Simulation summary

[PBEsol on r²SCAN geometries] initially bare TiN(100), after adding 8.4 O per nm², one impact of a neutral 25 eV Ar atom, straight down the normal, aimed 1.91 Å off the O atom sitting 0.2 Å above the top and 0.89 Å off the N atom sitting 2.0 Å below the top, slab at 0 K, at the point of strongest force on the projectile (remark: not checked against measurements; one trajectory, not a mean): E_pot − E_pot(slab at rest, projectile at ∞) = 13.59 eV
[r²SCAN] diffusion of the pair of substitutional Mn and a vacancy on Ni sites along the (110) twin boundary in MnP-type NiSi (remark: not checked against measurements): segregation energy referenced to the identical defect in bulk NiSi (negative values favor segregation) = -0.67 eV
[BEEF-vdW on rescaled rev-vdW-DF2 geometries] atomic S on the Mo(100) surface, 1.3 S atoms/nm², most stable site (remark: the same calculation in rev-vdW-DF2 missed its lab check on pure metals): reaction energy for H₂S(g) → S(ads) + H₂(g) (negative if exothermic) = -3.22 eV
[HSE06 (relaxed in HSE06) + transition-state theory with r²SCAN prefactors] O vacancy holding one H in amorphous In-Si oxide (In:Si = 5:1), averaged across sites (remark: a learned potential made the glass; not checked against measurements; in r2SCAN it would probably ionise first at some sites): log10 rate constant (s⁻¹) at 100 °C for M–H → M′–H transfer over the lowest barrier, q = +1 = -4.9, log10 rate constant (s⁻¹) at 250 °C for M–H → M′–H transfer over the lowest barrier, q = +1 = 0.3, log10 rate constant (s⁻¹) at 400 °C for M–H → M′–H transfer over the lowest barrier, q = +1 = 3.2
[HISS] In interstitial near the amorphous Al₂O₃/amorphous InGaZn₄O₇ interface, 1.6 Å into the amorphous InGaZn4O7 from interface 2, bonded to 5 O at charge +3, bonded to 4 O + 1 Zn at charge +1, Fermi level at the VBM of amorphous InGaZn4O7, against tetragonal In (remark: one site in one model; includes a wider rearrangement of the stack; the defect moves or rebonds away from this site; not converged with the cell's size; a hybrid's energy for a metal is a doubtful reference; not checked against measurements): defect formation energy in charge state +2 = -4.73 eV, defect formation energy in charge state +1 = -1.93 eV
[r²SCAN] amorphous Ga-Zn oxide (Ga:Zn = 1:5), O atom (bonded to 4 Zn; 2.65 Å from the defect) at an O vacancy (charge +2; the missing O was bonded to 5 Zn; nearest metals Zn at 2.3 Å, Zn at 2.3 Å, Zn at 2.4 Å, Zn at 2.6 Å and Zn at 2.7 Å) (remark: such values missed their lab check; a learned potential made the glass; includes a lasting rearrangement of the glass): ¹⁷O C_Q = -3.08 MHz, electric field gradient asymmetry parameter = 0.56
[r²SCAN ΔSCF] ordered Hf₀.₅Zr₀.₅O₂ (Pc), Mg–Ti complex (MgHf–TiHf), polar orthorhombic phase, Hf and Zr in alternate (001) planes, charge -2, atom: Mg with 7 O at 2.05 to 2.52 Å, part of the defect (remark: such values missed their lab check, which had only other elements; the frozen core may make Mg's shifts 10 to 20% too large): Mg 2p core-level binding energy shift relative to substitutional Mg on the Hf site in charge state -2 = 0.10 eV, initial-state term of ΔE_B(Mg 2p) (reference: Mg on the Hf site, defect charge -2) = 0.11 eV, final-state relaxation contribution to the Mg 2p BE shift (reference: Mg on the Hf sublattice at charge -2) = -0.01 eV
[PBEsol ΔSCF on r²SCAN+rVV10 geometries] Si(100)-(2×1):F with F–Si–Si–F dimers, Zr atom (in C9H17N2Zr; bonded to 2 N and 5 C, and to 2 F of the surface) of reacted ZrCp(NMe2)3 (split into C9H17FN2Zr (with F from the slab, on F) and C2H6N (on Si)), surface coverage 0.85 nm⁻² (remark: its lab check passed, but had no case like this; its calibration, in a metal, may not carry over; other products may be lower; less sure for a transition metal in a compound): Zr 3d5/2 core ionization energy (relative to the vacuum level of the surface with no adsorbate, calibrated using one experimental peak) = 186.14 eV